Crystal & Symmetry & System & Functional & Remark & Result \\
\hline
rhombohedral LaAlO$_{3}$ & #167 & Na$_{i}$, most stable configuration on the diffusion path & DFT-HSE06 & rough, as the host's stress is far from linear; not checked against measurements & relaxation volume at charge +1, Fermi level at the top of the valence band 15.9 Å³; ΔV$_{rel}$ (q = +1, E$_{F}$ = E$_{C}$) 14.4 Å³ \\
rutile-type TiO$_{2}$ with 3 Zr substituted for Ti per 8 formula units & - & one SQS supercell relaxed to zero stress, Cm symmetry, parent rutile axes, a ≤ b & DFT (LDA) & the same calculation in PBEsol on the r2SCAN+rVV10 structure missed its lab check & ion-clamped dielectric constant in the a direction 6.26; ε$_{∞}$ along b 6.25; optical permittivity ε$_{∞}$ along c 7.31 \\
SiO$_{2}$(101) (α-cristobalite, single SiOH: 4.9 nm⁻²) & - & C atom (in C3H7O2Si; bonded to 3 H and Si; one of 2 alike) of the adsorbed product of the step O-SiMe2(NMe2)* + HCOOH → O-SiMe2(O2CH)* + HNMe2 (earlier: SiMe2(NMe2)2 binds at O-H and loses NMe2 as HNMe2), at a coverage of 0.61/nm² & HSE06 ΔSCF on r2SCAN+rVV10 geometries & its lab check passed, but had no case like this; the product may have lower forms & E$_{B}$(C 1s) (adsorbate-free surface E$_{vac}$ = 0, calibrated to one experimental line) 290.12 eV \\
reaction 2 RuAl(s) + Al(C2H5)3(g) → Ru2Al3(s) + 9/4 C(s) + 15/4 CH4(g) & - & - & rev-vdW-DF2 & this method missed its lab check, putting depositions too far uphill & electronic energy of reaction -3.03 eV; Gibbs free energy change at 200 °C for gaseous reactants and products each at 1 bar -4.48 eV; Gibbs free energy change at 300 °C for gaseous reactants and products each at 1 bar -4.75 eV; Gibbs free energy change at 400 °C for gaseous reactants and products each at 1 bar -5.01 eV \\
uncovered (0001) face of ruthenium & - & surface Ru atom (bonded to 9 Ru, and to C and W of the adsorbate; level with the adsorbate-free surface's top heavy atom; one of 2 alike) beside the adsorbed product of the step W(CO)5* → W(CO)4* + CO* (earlier: W(CO)6 dissociates at its bond to CO), at a coverage of 0.99/nm² & RPBE ΔSCF on r2SCAN+rVV10 geometries & its lab check passed, but had no case like this; the product may have lower forms & Ru 3d5/2 BE (vs. E$_{F}$, one-point calibration to experiment) 279.83 eV; Ru 3d5/2 CLS relative to the substrate component -0.16 eV \\
nitrogen substituting for oxygen in amorphous gallium zinc oxide with Ga:Zn = 1:2 & - & on a host O site, original nearest neighbours Ga (1.86 Å), Ga (1.87 Å) and Zn (2.00 Å) & HISS & a learned potential made the glass; not checked against measurements, and a related check on crystals missed; a single hole may be bound too weakly; one site in one model & (+/0) thermodynamic transition level below the conduction band edge 1.68 eV; (0/-) thermodynamic transition level below the conduction band edge 1.57 eV; (+/0) thermodynamic transition level above the valence band edge 2.03 eV; (0/-) thermodynamic transition level above the valence band edge 2.14 eV \\
interstitial O$_{2}$ molecule in InGaZnO$_{4}$ (amorphous, 270 K/ps cooling) & - & - & DD-PBE0 & a learned potential made the glass; not checked against measurements, and a related check on crystals missed & standard deviation over sites beside voids of the effective correlation energy U 0.40 eV \\
t-phase ZrO$_{2}$ (space group P42/nmc) with 6.25 cation% La and 6.25 cation% Ta & - & no applied stress, one SQS realization with cell contents Zr$_{28}$La$_{2}$Ta$_{2}$O$_{64}$ & DFT (LDA) & the same calculation in r2SCAN+rVV10 missed its lab check & ΔE vs. Pca2_1 -5.8 meV per formula unit \\
bond cleavage in Mo(NH$_{2}$)(CO)$_{3}$* yielding Mo(NH)(CO)$_{3}$* and H* on the Mo/N-terminated (001) facet of β-phase Mo$_{2}$N & - & - & r2SCAN+rVV10//rev-vdW-DF2 & the same calculation in rev-vdW-DF2 missed its lab check & barrier height from the adsorbed reactant to the transition state 1.15 eV \\
reaction GaCl$_{2}$(AsH$_{3}$)(g) → GaCl(AsH$_{3}$)(g) + Cl(g) & - & - & CCSD(T)//ωB97X-D3(BJ) & not checked against measurements & energy required to break the bond at T = 0 K 2.20 eV \\
the reaction Al(CH3CH(CH2)CH3)F* → AlF* + CH3CH(CH2)CH3* on Al-terminated Al3Ta(110) & - & - & rev-vdW-DF2 & this method puts whole depositions too far uphill & energy change of the surface reaction, each species adsorbed on its own 0.82 eV \\
gaseous InMe2(OiPr) & - & name: isopropoxodimethylindium & CCSD(T)//ωB97X-D3(BJ) & not checked against measurements & vertical ionisation energy (VIE) 9.09 eV; IE_ad 8.30 eV; electron affinity (adiabatic) 0.57 eV; E(neutral) − E(anion) at the anion's equilibrium geometry 1.41 eV \\